{"formula": "Sr6Bi3IBr2", "sg": "C2/m", "xc": "GGA-PBEsol", "calculated band-gap energy [eV]": 0.65}
{"formula": "strontium indium oxide", "sg": "Pnma", "case": "+1.6% biaxial strain in the (001) plane, other dimensions held", "xc": "rMS-RPBEl", "calculated band-gap energy [eV]": 2.07, "observed": "unstrained SrIn2O4 (tunnel structure, Pnma): band gap 3.6 eV"}
{"formula": "Zr6RhNi", "sg": "Pm-3", "case": "on the lattice of Nb6RhNi", "xc": "r²SCAN+rVV10", "calculated band-gap energy [eV]": 0.00}
{"formula": "ScPdAg", "sg": "P63/mmc", "xc": "r²SCAN", "calculated band-gap energy [eV]": 0.00}
{"formula": "Rb2HgBi", "sg": "Cmcm", "xc": "HSE", "calculated band-gap energy [eV]": 0.00}
{"formula": "magnesium pyrovanadate", "sg": "C2/m", "xc": "HSE", "calculated band-gap energy [eV]": 4.15}
{"formula": "Mg2CdZnO4", "sg": "P4mm", "case": "-1.5% biaxial strain in the (001) plane", "xc": "HSE", "calculated band-gap energy [eV]": 1.80}
{"formula": "Sc3Pd2Zn3Si", "sg": "P-62m", "xc": "HSE", "calculated band-gap energy [eV]": 0.00}